Simulation summary

Formula & Space group & Method & Result \\
\hline
CaThB$_{8}$ & Cmmm & r²SCAN & DOS at the Fermi level (SOC included) 0.16 per eV per atom \\
Sc2Pd8Au & C2/m & r²SCAN & interband contribution to ε$_{2}$ at 0.5 eV 54; interband contribution to ε$_{2}$ at 0.75 eV 44; interband contribution to ε$_{2}$ at 1 eV 34; interband contribution to ε$_{2}$ at 1.25 eV 30; interband contribution to ε$_{2}$ at 1.5 eV 26; interband contribution to ε$_{2}$ at 2 eV 22 \\
CaBi$_{2}$Cu$_{2}$O$_{4}$Te$_{2}$ & I4/mmm & r²SCAN+rVV10 & average Bader volume of Ca 11.2 Å³; average Bader volume of Bi 22.3 Å³; average Bader volume of Cu 13.7 Å³; average Bader volume of O 14.2 Å³; average Bader volume of Te 33.5 Å³ \\
LiLa$_{2}$AgO$_{2}$S$_{2}$ & P-4m2 & r²SCAN shifted to the HSE06 gap & long-wavelength index of refraction 2.32; high-frequency dielectric constant ε$_{∞}$ 5.38; index of refraction n for 589 nm light 2.42; static electronic birefringence 0.043; birefringence Δn at 589 nm 0.053; V-number 17 \\
Zr$_{2}$Ni$_{3}$RhSi$_{4}$ & P-4m2 & r²SCAN & number of electrons in occupied 4d states per Zr atom 3.2; occupied Zr 4d band center relative to the Fermi level -2.72 eV; number of electrons in occupied 3d states per Ni atom 8.9; occupied Ni 3d band center relative to the Fermi level -2.98 eV; number of electrons in occupied 4d states per Rh atom 8.4; occupied Rh 4d band center relative to the Fermi level -3.65 eV \\
NiCo$_{2}$Mn$_{3}$(PO$_{4}$)$_{6}$ & P1 & r²SCAN+U & average Bader volume of Ni 8.3 Å³; average Bader volume of Co 10.5 Å³; average Bader volume of Mn 6.6 Å³; average Bader volume of P 2.8 Å³; average Bader volume of O 14.4 Å³ \\
Cd$_{2}$PdCl$_{8}$ & C2/m & r²SCAN+rVV10 shifted to the HSE06 gap & refractive index n at 26° from [100] (λ = 589 nm) 2.34; n (E ∥ b, λ = 589 nm) 2.82; refractive index at 589 nm at 29° to the c axis 3.38 \\
Zr$_{3}$Ir$_{2}$CuGa$_{2}$Al & Amm2 & r²SCAN & N_4d(E$_{F}$) of Zr in states/(eV·Zr atom) 0.23; N_5d(E$_{F}$) of Ir in states/(eV·Ir atom) 0.28; N_3d(E$_{F}$) of Cu in states/(eV·Cu atom) 0.048; N_4s(E$_{F}$) of Ga in states/(eV·Ga atom) 0.030; N_4p(E$_{F}$) of Ga in states/(eV·Ga atom) 0.11; N_3p(E$_{F}$) of Al in states/(eV·Al atom) 0.094 \\
YIr$_{4}$In & F-43m & r²SCAN & average Bader volume of Y 13.5 Å³; average Bader volume of Ir 18.6 Å³; average Bader volume of In 16.4 Å³ \\
CuMnAm$_{2}$O$_{6}$ & P2$_{1}$/c & HSE06 & calculated smallest direct gap 0.90 eV \\
RbIO$_{2}$F$_{2}$ & Pca2$_{1}$ & r²SCAN shifted to the HSE06 gap & refractive index for 589 nm light polarised parallel to the a-axis 1.72; n (E ∥ b, λ = 589 nm) 1.68; index of refraction for c-polarized light (589 nm) 1.71 \\
Ru2NbGe & I4/mmm & r²SCAN & Nb quadrupolar coupling constant C$_{Q}$ (absolute value) 13.1 MHz; maximum niobium nuclear quadrupole resonance (NQR) frequency 2.18 MHz; V$_{zz}$(Ge) 1.48 ×10²¹ V/m²; EFG asymmetry (Ge) 0.00; Ge quadrupolar coupling constant C$_{Q}$ (absolute value) 7.02 MHz; maximum germanium nuclear quadrupole resonance (NQR) frequency 1.17 MHz \\